We ran HSE06@PBE on the (0001) surface of corundum-type In2O3 in R-3c (7.4 Å film) and found that its electron affinity is 4.94 eV. Experiment gives In2O3 (Ia-3) an electron affinity of 4.3 eV.

We ran optB86b-vdW on the point defect V_Sb× in trimagnesium diantimonide (Mg3Sb2) in P-3m1, No. 164 (-1.5% biaxial strain in the (0001) plane, 45-atom supercell) and found that its calculated width of the largest electronic gap close to EF is 0.349 eV and its calculated electronic gap between occupied and empty levels is 0.000 eV. When undoped Mg3Sb2 (P-3m1) is measured, the band gap is 0.82 eV (0 K).

When the point defect V_S× (site 5 of 6) in MoS3TeW in P3m1, No. 156 (36-atom supercell) is calculated with PBE+D3(BJ), the average outward displacement of the defect's nearest neighbors is 0.015 Å and the maximum atomic displacement in the host lattice is 0.084 Å.

When AlAs3Ga2 in Imm2, No. 44 is calculated with r2SCAN+D3(BJ), the calculated lowest direct band-gap energy E_dir is 1.432 eV.

We ran DFT-PBE on the point defect As_C in BaCClNS in P21/m, No. 11 (As doping level: 25%) and found that its net magnetic moment of the simulation cell (spin only) is 1 μ_B and its maximum local spin moment is 0.205 μ_B.

When the (110) surface of B2 iron rhodium (12.8 Å thick layer) is calculated with DFT-PBE, the work function is 4.78 eV.

We ran DFT (LDA) on the (11-20) surface of As2BeGe in R3m, No. 160 (5.7 Å thick layer) and found that its density of states within about 0.2 eV of the Fermi energy is 0.256 states/eV per atom.

When the point defect In_Si (next to 8 Mo and 2 Si) in tetragonal pentamolybdenum trisilicide in I4/mcm, No. 140 (In doping level: 16.7%) is calculated with DFT-PBEsol, the cell length a is 9.750 Å, the length of lattice vector c is 4.939 Å, the mean distance between the dopant and its 10 nearest neighbours is 2.676 Å and the per-atom volume change ΔV/V0 is 4.335 %.